{"formula": "delta′-NbN", "sg": "P63/mmc", "case": "at 1.5 GPa, started as NiAs type", "xc": "HSE06", "remark": "doubtful: it includes the strain energy of another functional's geometry", "enthalpy relative to the P63/mmc structure [meV/atom]": -49.02}